Within LDA, a (100) slab of C54 titanium disilicide (film 3.6 angstroms in thickness) (remark: doubtful: it includes the strain energy of another functional's geometry) is found to have a γ_surf of 2.24 J/m².
A (100) slab of Al5P2As3 (No. 119) (film 7.9 angstroms in thickness) was studied in GGA-PBEsol, where its γ_surf equals 0.86 J/m².